When an O atom (bonded to 2 Ga and 1 Zn at 1.83 to 1.95 Å) in amorphous InGaZnO4 (a-InGaZnO4) (undefected host, quenched structure no. 1) is calculated with r2SCAN with semicore states (remark: such values missed their lab check; a learned potential made the glass), the ¹⁷O quadrupolar coupling constant C_Q is 4.97 MHz.